As₂BaNbRh (I4̄m2, no. 119) by r2SCAN => mean atoms-in-molecules (AIM) charge on Ba 1.34 e, mean atoms-in-molecules (AIM) charge on Nb 1.28 e, mean atoms-in-molecules (AIM) charge on Rh -0.57 e, mean atoms-in-molecules (AIM) charge on As -1.03 e
KAg2AsO4 (I-42m) by r2SCAN => mean atoms-in-molecules (AIM) charge on K 0.85 e, mean atoms-in-molecules (AIM) charge on Ag 0.64 e, mean atoms-in-molecules (AIM) charge on As 2.75 e, mean atoms-in-molecules (AIM) charge on O -1.22 e
ClO₂Pa (Cmcm, no. 63) by r2SCAN+rVV10 => mean atoms-in-molecules (AIM) charge on Pa 2.99 e, mean atoms-in-molecules (AIM) charge on O -1.17 e, mean atoms-in-molecules (AIM) charge on Cl -0.65 e
BIrZn (P2₁/m, no. 11) by r2SCAN => mean atoms-in-molecules (AIM) charge on Ir -0.55 e, mean atoms-in-molecules (AIM) charge on Zn 0.43 e, mean atoms-in-molecules (AIM) charge on B 0.12 e
AsBaBi (P2₁/m, no. 11) by r2SCAN+rVV10 => mean atoms-in-molecules (AIM) charge on Ba 1.30 e, mean atoms-in-molecules (AIM) charge on Bi -0.47 e, mean atoms-in-molecules (AIM) charge on As -0.83 e
Au₂Ba₃Bi₂ (C2/m, no. 12) by r2SCAN+rVV10 => mean atoms-in-molecules (AIM) charge on Ba 1.28 e, mean atoms-in-molecules (AIM) charge on Au -0.81 e, mean atoms-in-molecules (AIM) charge on Bi -1.10 e
NaAlNpO5 (C2/c) by r2SCAN+U => mean atoms-in-molecules (AIM) charge on Na 0.90 e, mean atoms-in-molecules (AIM) charge on Al 2.56 e, mean atoms-in-molecules (AIM) charge on Np 2.91 e, mean atoms-in-molecules (AIM) charge on O -1.28 e
Co₂O₈P₂Sr (P1̄, no. 2) by r2SCAN+U => mean atoms-in-molecules (AIM) charge on Sr 1.71 e, mean atoms-in-molecules (AIM) charge on Co 1.43 e, mean atoms-in-molecules (AIM) charge on P 3.87 e, mean atoms-in-molecules (AIM) charge on O -1.54 e
LaRhPt4 (Cmmm) by r2SCAN => mean atoms-in-molecules (AIM) charge on La 1.77 e, mean atoms-in-molecules (AIM) charge on Rh -0.06 e, mean atoms-in-molecules (AIM) charge on Pt -0.43 e
AuPt₂Sc₃ (P4/mmm, no. 123) by r2SCAN => mean atoms-in-molecules (AIM) charge on Sc 1.68 e, mean atoms-in-molecules (AIM) charge on Pt -1.76 e, mean atoms-in-molecules (AIM) charge on Au -1.51 e
C₁₁H₁₃BrO₂Se (Cc, no. 9) by r2SCAN+rVV10 => mean atoms-in-molecules (AIM) charge on C 0.14 e, mean atoms-in-molecules (AIM) charge on H 0.06 e, mean atoms-in-molecules (AIM) charge on O -1.16 e, mean atoms-in-molecules (AIM) charge on Se 0.19 e, mean atoms-in-molecules (AIM) charge on Br -0.22 e
AlLaNi₂ (R3̄m, no. 166) by r2SCAN => mean atoms-in-molecules (AIM) charge on La 1.38 e, mean atoms-in-molecules (AIM) charge on Ni -1.38 e, mean atoms-in-molecules (AIM) charge on Al 1.38 e